Calculated properties

With DFT (r2SCAN), we obtain for a Zn atom (bonded to 4 O; 3.62 Å from the defect) at an O vacancy holding one H (charge +1; as H on metal; the missing O was bonded to 2 Ga and 1 Zn; nearest metals Ga at 1.8 Å, Zn at 2.0 Å, Ga at 2.7 Å, Zn at 3.1 Å and Zn at 3.6 Å) in amorphous InGaZnO4 of low density (5.24 g/cm³) (remark: not checked against measurements; a learned potential made the glass; without the cell's charged background, about 0.2 eV higher per unit of positive charge; with the core hole its sign may differ) an initial-state Zn 1s binding-energy shift (relative to its element's mean in the defect-free film) of -0.91 eV and an initial-state Zn 1s binding-energy shift (relative to the same atom without the defect) of -0.05 eV.